{"formula": "AgMg2InS4", "sg": "Cm", "xc": "r²SCAN", "elastic constant C46 [GPa]": 0.0}